DFT results

HSE06 ΔSCF on r²SCAN+rVV10 geometries gives a surface Ga atom (bonded to 3 O, and to Cl of the adsorbate; 1.2 Å below the adsorbate-free surface's top heavy atom) beside reacted SiHCl3 (split into Cl2HSi (on O) and Cl (on Ga)) on non-crystalline InGaZnO4 carrying 6.9 OH per nm² of surface (surface coverage 0.86 nm⁻²) (remark: its lab check passed, but had no case like this; one small patch, and a learned potential made the glass; the surface is metastable, as it has a lower form; other products may be lower) a Ga 2p3/2 binding energy shift relative to the substrate peak of 0.78 eV.